{"formula": "cubic RuSi", "sg": "Pm-3m", "case": "under uniaxial tension along [100], all other stress components relaxed", "xc": "RPBE", "remark": "the same calculation in r2SCAN missed its lab check; in r2SCAN an instability sets in before the peak", "ideal strength in tension (first peak of the true stress vs. strain curve) [GPa]": 25.4}
{"formula": "a free-standing (011) film of 8 cation layers cut from monoclinic (P21/c) HfO2", "case": "with 1 × (O replaced by NH) on each face per 37 Å² cell", "xc": "r2SCAN+rVV10", "remark": "not checked against measurements", "⟨q_Bader⟩ of cations in cation layer 1 (surface layer = 1, average of both faces) [e]": 2.56, "⟨q_Bader⟩ of cations in cation layer 2 (surface layer = 1, average of both faces) [e]": 2.63, "⟨q_Bader⟩ of cations in cation layer 3 (surface layer = 1, average of both faces) [e]": 2.65, "⟨q_Bader⟩ of cations in cation layer 4 (surface layer = 1, average of both faces) [e]": 2.65}
{"formula": "α-cristobalite SiO2(101) surface with 4.9 single silanol groups per nm²", "case": "F atom (in a molecule with no bond to the surface; bonded to C; one of 3 alike) of intact adsorbed CF3COOH, surface coverage 0.61 nm⁻²", "xc": "r2SCAN+rVV10", "F–C bond length [angstrom]": 1.33, "height z (z = 0 at the top heavy atom of the adsorbate-free surface) [angstrom]": 2.1}
{"formula": "cubic NiSi2", "sg": "Fm-3m", "case": "Cu atom occupying a Si lattice site (Cu_Si)", "xc": "GGA-PBEsol", "remark": "not checked against measurements; the real crystal may never be dilute in its defects", "formation energy relative to the most stable Cu site in the extreme Ni-rich limit, where a native defect has zero formation energy [eV]": 0.00, "formation energy relative to the most stable Cu site in the extreme Si-rich limit, where a native defect has zero formation energy [eV]": 0.64, "formation energy above that of the most favorable Cu site, for chemical potentials at the middle of their allowed range [eV]": 0.00}
{"formula": "wurtzite Al0.75Sc0.25N with Si on 12.5% of the cation sites and compensating vacancies on 4.17% of the cation sites", "case": "stress-free, one quasi-random Al28Sc12Si6N48 cell, single domain", "xc": "r2SCAN+rVV10", "remark": "this method missed its lab check", "piezoelectric coefficient d33 [pm/V]": 13.2, "piezoelectric coefficient d31 [pm/V]": -4.6, "piezoelectric coefficient d15 [pm/V]": -2.2, "thin-film piezoelectric coefficient d33,f along c, substrate-clamped [pm/V]": 9.00}
{"formula": "gas-phase dissociative ionization e⁻ + PO(OMe) → P(OMe) + O⁺ + 2 e⁻", "xc": "r2SCAN-D4//ωB97X-D3(BJ)", "remark": "not checked against measurements", "thermochemical threshold at 0 K [eV]": 20.70}
{"formula": "Mo(H2O)(NH) adsorbed on the Mo/N-terminated (001) surface of β-Mo2N", "xc": "rev-vdW-DF2", "remark": "this method missed its lab check", "formation energy taking Mo(s), NH3(g), H2O(g) and H2(g) as the reference states [eV]": -0.04}
{"formula": "P substituting for Mo at the (112)[1-10] symmetric tilt grain boundary in C11b MoSi2", "case": "2.44 solute atoms per nm²", "xc": "r2SCAN + Landauer transport", "remark": "this method missed its lab check on pure metals' clean boundaries; may not be converged; sensitive to the cell, as the crystal has few channels", "increase in resistance-area product over the clean boundary [fΩ m²]": 11.9, "area-specific resistance [fΩ m²]": 26.7, "mean probability of electron backscattering at the interface [%]": 77.6, "Landauer G/A [×10¹⁵ S/m²]": 0.02905}
{"formula": "unpassivated silicon (100) in the p(2×2) tilted-dimer structure", "case": "C atom (bonded to 3 H and N; one of 6 alike) of intact adsorbed SiH(NMe2)3, surface coverage 0.85 nm⁻²", "xc": "HSE06 ΔSCF on r2SCAN+rVV10 geometries", "remark": "not checked against measurements; at best metastable, as a reacted form is lower", "ΔBE(C 1s) vs. C bonded to 3 H and N in SiH(NMe2)3(g) [eV]": 1.53}
{"formula": "SiMe3(NMe2) adsorbed on hydroxylated hexagonal La2O3(0001), with 10.0 OH per nm²", "case": "undissociated, 0.83 molecules/nm²", "xc": "rev-vdW-DF2//r2SCAN+rVV10", "remark": "not checked against measurements; one of several forms of this termination; the surface is metastable, as it has a lower form", "E_ads (negative for stable adsorption) [eV]": -0.68}
{"formula": "gaseous MgEt(NH2)", "case": "name: amido(ethyl)magnesium", "xc": "ωB97M-V//ωB97X-D3(BJ)", "N 2p weight in the hole orbital created by vertical ionization [%]": 98, "rms radius of the orbital vacated by ionization without geometry relaxation [angstrom]": 1.1}
{"formula": "cubic Dy2O3", "sg": "Ia-3", "case": "H atom occupying an O lattice site (H_O), μi = μi(pure element) for every species", "xc": "r2SCAN with HSE06 band edges", "remark": "the guest's 4f shell is frozen; not checked against measurements", "formation energy (EF = Eg/2) [eV]": 3.99, "preferred defect charge q with the electron chemical potential at mid-gap [e]": 1}
{"formula": "surface obtained by adding 4.7 H atoms per nm² to bare W(110)", "case": "recoil ejection of H from the surface, outermost surface H, 3-fold coordinated to W, kicked straight out along the normal, lateral cell area 0.85 nm², 0 K", "xc": "RPBE on r2SCAN geometries", "remark": "the same calculation in r2SCAN missed its lab check on differences between elements' cohesive energies", "frozen-geometry removal energy E_rem of neutral H [eV]": 2.89}
{"formula": "Ir(111) at a terrace loading of 1.0 F/nm²", "case": "etch step *IrF5 + *F → IrF6(g) (the Ir is an adatom, and takes F from the terrace), 1.02 nm² supercell", "xc": "RPBE//r2SCAN+rVV10", "remark": "not checked against measurements; the open-shell product is less sure", "ΔE_rxn (to separated products) [eV]": 1.06, "E_des of the product from its lowest-energy adsorbed state found [eV]": 1.03}
{"formula": "wurtzite AlN alloyed with Ca and Ta at 4.17% and 2.08% of the cation sites, respectively", "case": "fully relaxed, single Al45Ca2TaN48 SQS", "xc": "GGA-PBEsol", "√(C33^D/ρ) [km s⁻¹]": 9.95}
{"formula": "wurtzite InN", "sg": "P63mc", "case": "interstitial H, charge +1, no free-carrier scattering, 1e20 defects/cm³", "xc": "PBEsol (partly with r2SCAN force constants) + T-matrix and Boltzmann transport", "remark": "the same calculation in r2SCAN missed its lab check on dopants that give free carriers; the defect's scattering is probably a little low; from a small supercell, whose images affect the defect strongly; the host's gap nearly or wholly closes in this functional; rough, as an atom is too loosely held to be harmonic", "mean phonon scattering rate at 0.5 THz due solely to defect-induced IFC changes [ns⁻¹]": 0.018, "mean phonon scattering rate at 1 THz due solely to defect-induced IFC changes [ns⁻¹]": 0.36, "mean phonon scattering rate at 1.5 THz due solely to defect-induced IFC changes [ns⁻¹]": 3.1, "mean phonon scattering rate at 2 THz due solely to defect-induced IFC changes [ns⁻¹]": 30, "mean phonon scattering rate at 3 THz due solely to defect-induced IFC changes [ns⁻¹]": 41, "mean phonon scattering rate at 4 THz due solely to defect-induced IFC changes [ns⁻¹]": 29}